Task: estimate the rev-vdW-DF2 result for CH2CCHC* on O-precovered Ru(0001), 9.8 O nm⁻² (1.02 nm² cell) (remark: the layer rearranges into a higher form than its reference, and a lower one may exist).
Answer: Bader charge on the adsorbate (net) -0.58 e, ΔΦ (after minus before adsorption) -0.66 eV and upper end of the adsorbate's harmonic vibrational spectrum 3061 cm^-1

Q: What does r2SCAN+rVV10 give for TiN(111) with 1 ML NH on the next N sites and adsorbed C2H6 (coverage 1.08 per nm², intact) (remark: an idealized termination)?
A: The Bader charge on the adsorbate (net, positive for electron loss) is -0.01 e and the change in surface work function due to the adsorbate is 0.01 eV.

Q: What does rev-vdW-DF2 give for CCC/γ-TiAl(110) (Al-terminated)?
A: The Bader charge on the adsorbate (net) is -3.83 e, the change in work function due to adsorption of one adsorbate per 1.37 nm² is -0.05 eV and the upper end of the adsorbate's harmonic vibrational spectrum is 1309 cm^-1.

Q: What does rev-vdW-DF2 give for CH3CO adsorbed on Rh(111) precovered with 6.0 CH3C per nm² (1.01 nm² cell)?
A: The Bader charge on the adsorbate (net) is -0.29 e, the ΔΦ (after minus before adsorption) is -0.11 eV and the upper end of the adsorbate's harmonic vibrational spectrum is 3033 cm^-1.

Task: estimate the r2SCAN+rVV10 result for SiH2Cl2 on the Co(0001) surface covered by one monolayer of H occupying fcc threefold hollows (coverage 1.19 per nm², intact).
Answer: Bader charge on the adsorbate (net, positive for electron loss) -0.01 e, change in surface work function due to the adsorbate -0.19 eV and absolute Hirshfeld spin moment of the adsorbate 0.00 μB

Q: What does rev-vdW-DF2 give for CH2CHCHNC adsorption on Ni-terminated δ-Ni2Si(100), axes ordered b < a < c?
A: The Bader charge on the adsorbate (net) is -0.38 e, the change in work function due to adsorption of one adsorbate per 1.05 nm² is -0.35 eV and the upper end of the adsorbate's harmonic vibrational spectrum is 3087 cm^-1.

Q: What does r2SCAN+rVV10 give for (benzene)(1,3-cyclohexadiene)ruthenium adsorbed on bare Cu(111) (coverage 1.14 per nm², intact)?
A: The Bader charge on the adsorbate (net, positive for electron loss) is 0.05 e and the change in surface work function due to the adsorbate is -0.93 eV.

Q: What does rev-vdW-DF2 give for TiCl on the Si-terminated (021) facet of TiSi2 in the C49 structure (axis convention a < c < b)?
A: The Bader charge on the adsorbate (net) is 0.65 e, the change in work function due to adsorption of one adsorbate per 1.36 nm² is 0.29 eV and the upper end of the adsorbate's harmonic vibrational spectrum is 433 cm^-1.